Computed values

Q: What does r2SCAN give for an O atom (bonded to 2 In and 1 Ga; 3.16 Å from the defect) at an O vacancy holding two H (charge +2; as one H on metal and a hydroxyl; the missing O was bonded to 1 In, 1 Ga and 1 Zn; nearest metals Ga at 1.8 Å, In at 2.1 Å, Zn at 2.6 Å, Ga at 3.1 Å and Zn at 3.8 Å) in amorphous InGaZnO4 of low density (4.75 g/cm³) (remark: such values missed their lab check; a learned potential made the glass; the sign means little, as η is near 1)?
A: The C_Q(¹⁷O) is 4.46 MHz and the electric field gradient asymmetry parameter is 1.